First-principles data

With HSE06 ΔSCF on r2SCAN geometries, we obtain for interstitial H (H_i) in 2H-WSe2 (2H polytype, at the measured lattice, charge +1, atom: Se with 3 W at 2.53 to 2.55 Å, 2.6 Å from the defect) (remark: such values missed their lab check, which had only other elements) a Se 3d BE shift vs. pristine crystal of 0.47 eV.

Calculations on the N–Se complex (N_Si–Se_Si) in Si-I (charge +1, atom: Se with 3 Si at 2.42 Å, part of the defect) with HSE06 ΔSCF on r2SCAN geometries (remark: such values missed their lab check, which had only other elements; one k-point can split like atoms by about 0.3 eV; less sure, as charge may have moved towards the hole) yield a Se 3d core-level binding energy shift relative to substitutional Se on the Si site in charge state 0 of 0.44 eV.